{"compound": "trigonal Pt4O4SeS3", "space_group": "P3m1, no. 156", "method": "HSE06@PBE", "calculated energy band gap [eV]": 1.11}
{"compound": "Cd2Ti3O8", "space_group": "R-3m", "method": "RPBE", "calculated energy band gap [eV]": 1.90}
{"compound": "orthorhombic intermetallic TiCuAl2 (1 0 0)", "space_group": "Imm2, no. 44", "system": "4.1 Å thick layer", "method": "DFT (PBE)", "calculated energy band gap [eV]": 0.00}
{"compound": "Au", "system": "film, in (001) orientation,, around 12 Å in thickness", "method": "DFT (PBE)", "calculated energy band gap [eV]": 0.00}